Calculated properties

formula; symmetry; functional; bulk modulus [GPa]
Mg₂CdSb₂; P3m1, #156; r2SCAN+rVV10; 48
Na₅LiBi₂; P4/nmm, #129; r2SCAN+rVV10; 23
CsAgSiAs2; Cmme; DFT (r2SCAN); 21
Na₂LiNbO₄; P2₁, #4; DFT (r2SCAN); 37
NaPd₂AlO₆; P-31m, #162; r2SCAN+rVV10; 70
AuIn3Bi; P4/nmm; DFT (r2SCAN); 37
KZn2(BO3)Cl2; R32; r2SCAN+rVV10; 36
Na₂TiGeO₅; P4/nmm, #129; DFT (r2SCAN); 94